- cubic CoO [Fm$\bar{3}$m]: DFT (r2SCAN) mass loss as O$_2$ in the first decomposition step 21.4 %
- Cr1 K1 O4 Rb1 [P3m1]: DFT (r2SCAN) mass loss as O$_2$ in the first decomposition step 2.9 %
- Gd1 O6 Os1 Sr2 [C2/m]: DFT (r2SCAN) mass loss as O$_2$ in the first decomposition step 6.5 %
- K4 Li1 O4 Tl1 [I222]: DFT (r2SCAN) mass loss as O$_2$ in the first decomposition step 1.9 %
- ordered SrHf$_{0.5}$Zr$_{0.5}$O$_3$ [C2/m]: DFT (r2SCAN) mass loss as O$_2$ in the first decomposition step 7.9 %
- RbBaCrO4 [Ama2]: a search for the first decomposition (r2SCAN+U), in part estimated by learned potentials mass loss as O$_2$ in the first decomposition step 2.5 %
- Bi1 Gd1 O6 Ra2 [P4/mmm]: DFT (r2SCAN) mass loss as O$_2$ in the first decomposition step 1.7 %
- Ba1 O6 Pb2 Ra1 [Imm2]: DFT (r2SCAN) mass loss as O$_2$ in the first decomposition step 0.9 %
- I1 K4 O6 Rb1 [Cm]: DFT (r2SCAN) mass loss as O$_2$ in the first decomposition step 13.8 %
- La2MgZrO6 [C2/m]: DFT (r2SCAN) mass loss as O$_2$ in the first decomposition step 5.4 %
- ordered Ba$_{1.5}$Sr$_{0.5}$LuBiO$_6$ [P$\bar{4}$m2]: DFT (r2SCAN) mass loss as O$_2$ in the first decomposition step 1.1 %